Calculations on interstitial carbon near the 4H-SiC(0001)/Al2O3 interface (3.1 Å into a-Al2O3 from interface 1 (Si-face 4H-SiC(0001)/Al2O3), coordinated by 1 Al and 2 O in charge state +2, by 4 Al in charge state -4) with r2SCAN (remark: one site in one model; includes a wider rearrangement of the stack; the defect moves or rebonds away from this site; its depth differs with its charge; the same calculation in HSE06 missed its lab check) yield a defect effective U parameter centered on charge state -2 of -0.85 eV.
With r2SCAN, we obtain for Mg diffusion by exchange with a vacancy in MoC (P-6m2, hexagonal) (substitutional on the Mo site, paired with V_Mo) (remark: this method missed its lab check) a diffusion activation energy at constant vacancy concentration of 2.40 eV.
Calculations on H elimination from adsorbed SiH2CH3 to adsorbed SiHCH3 on Si-terminated ZrSi2(021) (lattice axes c < a < b) with harmonic transition-state theory on r2SCAN+rVV10//rev-vdW-DF2 (remark: the same calculation in rev-vdW-DF2 missed its lab check on barriers) yield a log10 k_fwd (s⁻¹) at 200 °C of 8.8, a log10 k_fwd (s⁻¹) at 300 °C of 9.5, a log10 k_fwd (s⁻¹) at 400 °C of 10.1 and a log10 of the backward rate constant in site⁻¹ s⁻¹ at 300 °C and unit coverages of 5.9.
With HSE06, we obtain for a Ga vacancy near the interface of Si3N4 on the polar faces of Al0.25Ga0.75N (5.8 Å into the Al0.25Ga0.75N from interface 1, the metal face, (0001), of Al0.25Ga0.75N against Si3N4, site bonded to 4 N) (remark: one site in one model; this method missed its lab check) a Fermi level position above the Al0.25Ga0.75N VBM where the stable charge state changes between 0 and -1 of 1.60 eV, an E_CBM(Al0.25Ga0.75N) − ε(0/-1) of 2.12 eV, an E(0/-1) − EV, with EV of amorphous Si3N4 of 0.77 eV, a trap depth below the conduction band of amorphous Si3N4, 0/-1 transition of 3.67 eV, a Fermi level position above the Al0.25Ga0.75N VBM where the stable charge state changes between -1 and -2 of 1.96 eV and an E_CBM(Al0.25Ga0.75N) − ε(-1/-2) of 1.77 eV.
With optB88-vdW//rev-vdW-DF2, we obtain for splitting of CH3N(CH3)CH2CH2NCH2* into CH3N(CH3)CH2CH2N* + CH2* on the mixed cobalt/silicon-terminated CoSi2(110) surface (remark: not checked against measurements) an energy of reaction with all species adsorbed separately of -0.89 eV.
Calculations on AlH3* → AlH2* + H* on D0₂₃-ZrAl3(110), Al-terminated with harmonic transition-state theory on rev-vdW-DF2 (remark: this method missed its lab check on barriers) yield a log10 k_fwd (s⁻¹) at 200 °C of 10.1, a log10 k_fwd (s⁻¹) at 300 °C of 10.8, a log10 k_fwd (s⁻¹) at 400 °C of 11.2, a log10 of the backward rate constant in site⁻¹ s⁻¹ at 300 °C and unit coverages of 11.6 and a log10 γ at 300 °C, γ = reaction probability per gas-surface collision of 0.0.
Calculations on the ligand transfer F* + WCl6 → Cl* + WFCl5, which hands Cl to a top Zn atom (originally bonded to 4 F and 1 O) on fluorinated wurtzite ZnO (10-10) surface with an F coverage of 11.9 nm⁻² (cell area 1.34 nm²) with rev-vdW-DF2//r2SCAN+rVV10 (remark: r2SCAN+rVV10 missed its lab check on barriers; the surface is metastable, as it has a lower form) yield an Ea from the adsorbed state of 0.60 eV, a TS energy relative to separated reactants of 0.18 eV, a reverse barrier from the adsorbed products of 0.82 eV and an effective activation energy Ea,eff (largest uphill climb from any state to a later one, desorption included) of 0.60 eV.
Calculations on an O atom (neighbours Ga at 1.87 Å (which has 4 O), Ga at 1.93 Å (5 O), Zn at 1.94 Å (4 O); 2.36 Å from the defect) at interstitial H (charge -1; as H on metal; nearest metals Ga at 1.5 Å, Zn at 2.2 Å, Ga at 2.7 Å, Ga at 3.2 Å and Zn at 3.7 Å) in amorphous Ga-Zn-O with Ga:Zn = 2:1 with r2SCAN (remark: not checked against measurements; a learned potential made the glass; usually not the lowest form at this charge; without the cell's charged background, about 0.2 eV higher per unit of positive charge; with the core hole its sign may differ) yield an initial-state O 1s core-level binding energy shift relative to the O average in the defect-free film of -0.31 eV and an initial-state O 1s core-level binding energy shift relative to the same atom in the defect-free structure of -0.89 eV.
Calculations on an unsupported nanowire of diameter 0.99 nm with its axis along [110], made of Os2Al3 (I4/mmm, tetragonal) (25 atoms/cell, cell formula Al15Os10) with r2SCAN (remark: partly reconstructed from the ideal cut; magnetic here, unlike the bulk, perhaps spuriously; functionals differ widely on its moments; another spin state competes) yield a g(EF), electronic density of states per atom at the Fermi level of 0.423 states/(eV atom).
With PBEsol on r2SCAN geometries, we obtain for a single interstitial Ni atom in a-Zn2SiO4 (most stable site in each amorphous cell, cell-averaged) (remark: not checked against measurements; a learned potential made the glass; charge or spin leaves the guest in some cells; inside a band) a transition level ε(0/-) measured from the VBM of 2.73 eV.
Calculations on the band of the bend of OH bonded to two Zn (mixed with the Mo-O stretch of O bonded to Ga and Mo; the 2nd highest in wavenumber of 3 such; one mode per cell) at the reacting site before the step O-MoO2Cl* + H2O → O-MoO2(OH)* + HCl (earlier: MoO2Cl2 binds at O-H and loses Cl as HCl) on amorphous InGaZnO4 surface model (OH coverage = 6.9 nm⁻²) (simulation cell of 1.2 nm²) with r2SCAN+rVV10 (remark: not checked against measurements; one small patch, and a learned potential made the glass) yield an IR intensity per cell with the field normal to the surface of 0.0 km/mol.
Calculations on InMe3 adsorbed on chlorinated α-Al2O3(0001), with 5.1 terminal Cl and 5.1 bridging OH per nm² (coverage 0.73 per nm², intact) with rev-vdW-DF2//r2SCAN+rVV10 (remark: not checked against measurements; at best metastable, as a reacted form is lower in r2SCAN+rVV10) yield an adsorption energy, negative when adsorption is favourable of -0.41 eV.
With LC-ωPBE-D3(BJ)/SMD//B3LYP-D4, we obtain for the aqueous oxidation of the Si-Si bond of SiHF-Si on an edge of a ten-atom cage cut from silicon and capped with H, as on a (100) face (a cluster model of silicon) by ClO⁻ (3 further explicit waters, etchant at 1 mol/L, an alternative to the lowest path found, one-step oxidation) (remark: this method missed its lab check; only the oxidant's O transfer was searched, and its Cl transfer may be much faster) an overall free-energy barrier ΔG‡ (25 °C, largest climb from the reactants or any earlier minimum) of 46.2 kJ mol⁻¹.
With r2SCAN+rVV10, we obtain for a Ti atom (in C6H18N3Ti; bonded to 3 N, and to 2 N of the surface) of the adsorbed product of the step Ti(NMe2)4 → Ti(NMe2)3* + NMe2* on bare AlN(10-10) (coverage 1.08 per nm²) (remark: the product may have lower forms) a minimum bond distance r_min(Ti–N) of 1.93 Å, a maximum Ti–N bond length of 2.28 Å, a distance from Ti to the nearest surface N atom of 2.02 Å, a max. Ti-N bond length (adsorbate-substrate) of 2.05 Å and a height along the surface normal, measured from the adsorbate-free slab's topmost heavy atom of 1.6 Å.
Calculations on the reaction CCOH* → CCO* + H* on Ir(100) with rev-vdW-DF2 (remark: this method missed its lab check) yield an activation energy from the adsorbed reactant of 1.11 eV.
Calculations on Pt_{i} in CuAu-ordered Ga0.5Al0.5As (ordered alloy) with DD-RSH-CAM (remark: this charge state isn't settled) yield a shortest Pt–Ga bond length, q = +1 of 2.41 Å.
With RPBE, we obtain for the (B_{Ge}–Bi_{Ge}) defect complex in diamond-cubic Ge (Fd-3m, cubic) (at the measured lattice, charge 0, C3v symmetry, local vibrational mode: the 2nd highest of 2) a harmonic wavenumber for a supercell of 64 lattice sites with single-k-point sampling of 484 cm-1.
With r2SCAN, we obtain for Li migration by the vacancy mechanism in RhSi (Pnma) (on Si's site, paired with a vacancy of Si, axes b < a < c) (remark: not checked against measurements; activation energies built on it missed their lab check) an Em along [010] of 0.74 eV, an upper bound on the migration barrier for three-dimensional diffusion of 1.65 eV and an E_saddle,max (solute hops) − E_min (solute–vacancy pair) of 0.34 eV.
With r2SCAN on HSE06 geometries, we obtain for Zn_{Sn} in rutile SnO2 (P4_2/mnm, tetragonal) (charge 0, spin 1, about C2v symmetry, nucleus: Sn with 6 O at 1.99 to 2.16 Å, 2.16 Å from the atom with the most spin, mean of 2 alike) (remark: a lower, rearranged state exists; the isotropic part lacks core polarization) an isotropic ¹¹⁹Sn hyperfine coupling constant A_iso of 66.4 MHz and an anisotropic ¹¹⁹Sn hyperfine coupling constant b (A∥ = a + 2b) of 3.13 MHz.
With r2SCAN, we obtain for the 12 O atoms (those within 4 Å of the defect) at interstitial H (charge -1; as H on metal; nearest metals In at 1.7 Å, Ga at 2.7 Å, In at 2.8 Å, Ga at 2.8 Å and Ga at 3.4 Å) in amorphous In-Ga-O with In:Ga = 1:1 (remark: not checked against measurements; a learned potential made the glass; usually not the lowest form at this charge; without the cell's charged background, about 0.2 eV higher per unit of positive charge) an initial-state contribution to the mean oxygen 1s binding-energy shift from the same atoms in the absence of the defect of 0.02 eV.
With harmonic transition-state theory on optB88-vdW//rev-vdW-DF2, we obtain for the reaction AlH(CH3)2* → AlH(CH3)* + CH3* on Al-terminated Al3Ti(110) precovered with 3.6 CH3CH(CH3)O per nm² (A = 1.4 nm²) (remark: the same calculation in rev-vdW-DF2 missed its lab check on clean surfaces' barriers; the layer rearranges into a higher form than its reference, and a lower one may exist; only an estimate, as no saddle converged; may be too fast, as any rise to the separated fragments isn't counted) a log10 of the backward rate constant in site⁻¹ s⁻¹ at 300 °C and unit coverages of 5.5.
Calculations on Rh_{Si} in 3C-SiC (3C polytype, charge -1, spin 1, about Cs symmetry, nucleus: C with 3 Si at 1.84 to 1.87 Å and 1 Rh at 2.02 Å, 2.02 Å from the atom with the most spin, mean of 2 alike) with HSE06 (remark: the ground state is unsure) yield a principal ¹³C hyperfine coupling constant of smallest magnitude of -0.85 MHz, an intermediate-magnitude principal value of the ¹³C hyperfine tensor of -3.44 MHz, a ¹³C hyperfine tensor eigenvalue with the largest absolute value of 11.6 MHz and a core contribution to A_iso(¹³C) of -5.34 MHz.
With PBEsol, we obtain for wurtzite ZnO doped with 8.33% Cd on the cation sites ((0001) growth plane, -3% biaxial strain, one quasi-random Zn44Cd4O48 simulation cell, free of domain walls) (remark: not checked against measurements; the gap is narrow, which makes responses unsure) an e33 piezoelectric coefficient of 0.96 C m⁻², an e31 piezoelectric coefficient of -0.87 C m⁻², an e15 piezoelectric coefficient of -0.63 C m⁻² and an e31,eff of a substrate-clamped thin film of -1.32 C m⁻².
Calculations on interstitial Ir in monoclinic HfO2 (P21/c) (charge +2, spin 1/2, about Ci symmetry, nucleus: Hf with 7 O at 2.04 to 2.25 Å and 1 Ir at 2.58 Å, 2.58 Å from the atom with the most spin, mean of 2 alike) with HSE06 (remark: hardly checked against measurements for such a metal; the isotropic part lacks core polarization) yield an isotropic component of the ¹⁷⁷Hf hyperfine tensor of -4.00 MHz and an axial part (A∥ − A_iso)/2 of the ¹⁷⁷Hf hyperfine tensor of 0.48 MHz.
Calculations on an O atom (bonded to 2 Ga and 1 Zn; 3.11 Å from the defect) at an O vacancy (charge +2; the missing O was bonded to 2 Ga and 2 Zn; nearest metals Ga at 2.2 Å, Zn at 2.4 Å, Zn at 2.5 Å, Ga at 2.6 Å and Ga at 3.2 Å) in amorphous Ga-Zn oxide (Ga:Zn = 1:1) with HSE06 on r2SCAN geometries (remark: such values missed their lab check; a learned potential made the glass) yield a ¹⁷O quadrupolar coupling constant C_Q of 5.25 MHz.
With HSE06, we obtain for the (F_{N}–Mn_{Ga}) defect complex in wurtzite GaN (P6_3mc, hexagonal) (charge +2, spin 2, about Cs symmetry, nucleus: Ga with 4 N at 1.93 to 1.95 Å, 3.25 Å from the atom with the most spin, mean of 2 alike) (remark: the isotropic part lacks core polarization) a gallium-69 contact hyperfine constant of 16.6 MHz and a ⁶⁹Ga anisotropic hyperfine parameter b (A∥ = a + 2b) of 1.23 MHz.
Calculations on Al-site Sb in the core of the 30° Al-core Shockley partial in AlSb (F-43m, cubic) (Burgers vector 1/6⟨112⟩, line along ⟨110⟩, glide plane (111), core structure: glide set, with its core atoms paired along the line, one defect per 17.5 Å of line) with HSE06 on r2SCAN geometries (remark: the same calculation in r2SCAN missed its lab check in Si; includes the potential of a charged line, which depends on the cell) yield an Eb to the dislocation (Eb > 0 attractive), EF − E_VBM = 0.28 eV of 1.45 eV and an Eb to the dislocation (Eb > 0 attractive), EF − E_VBM = 1.35 eV of 0.89 eV.
Calculations on a surface N atom (bonded to H and 3 Ti, and to Al of the adsorbate; 0.2 Å above the adsorbate-free surface's top heavy atom) beside the adsorbed product of the step N-H* + AlMe3 → N-AlMe2* + CH4 on (111) face of TiN with NH filling all positions of the missing next nitrogen layer (adsorbate coverage of 1.08 per nm²) with PBEsol ΔSCF on r2SCAN+rVV10 geometries (remark: its lab check passed, but had no case like this; an idealized termination; the product may have lower forms) yield a N 1s binding energy (referenced to the Fermi level, calibrated to one measured line) of 397.24 eV and a ΔBE(N 1s) vs. the substrate peak of -0.20 eV.
Calculations on the (Hf_{Si}–Cu_{i}) defect complex in quartz (SiO2) (P3_221, trigonal) (charge +2, spin 1/2, about C1 symmetry, nucleus: O with 1 Si at 1.67 Å, 1 Cu at 1.89 Å and 1 Hf at 2.02 Å, 1.89 Å from the atom with the most spin) with r2SCAN on HSE06 geometries yield an oxygen-17 quadrupole coupling constant (QCC) of 4.38 MHz and a spin-up minus spin-down electron count in the atom's Voronoi cell of 0.083 electrons.
Calculations on the product complex of the gas-phase ligand exchange Ni(acac)2 + SiH2I2 → Ni(acac)I + SiH2IOC(CH3)(CHC(CH3)(O)) (triplet; acac: acetylacetonate) with ωB97X-D3(BJ) yield a d(Si–O) for the bond formed by the reaction of 1.71 Å and a Si-O MBO (bond formed on reaction) of 1.61.
Calculations on La-P co-doped m-Hf0.5Zr0.5O2 (P21/c), 9.38 cat% La and 9.38 cat% P (stress-free, Hf13Zr13La3P3O64 SQS supercell, one configuration) with PBEsol yield a tr(ε^S)/3 (static, relative) of 22.7, a lowest principal static dielectric constant at constant strain of 19.2, a median principal value of the static relative permittivity tensor, constant strain of 21.2 and an ε_max^S (static, largest principal value) of 27.7.
With r2SCAN ΔSCF, we obtain for an O atom (bonded to 3 Al at 1.75 to 1.84 Å; 2.8 Å from the defect's centre; 3.6 Å into the amorphous Al2O3 from the electrode's outer plane) at interstitial O (2.0 Å into the amorphous Al2O3 from the electrode's outer plane) in a stack of sandwich of non-crystalline Al2O3 between TaN(001) slabs (oxygen content raised by 4.8 atoms per nm²) (remark: atoms' shifts narrowly missed their lab check; one small model of the interface; the stack has a lower, rebuilt form; includes a wider rearrangement of the stack; atoms move off their sites; the oxide's binding energies are probably too high) an O 1s BE (vs. EF, calibrated to one measured line) of 531.12 eV.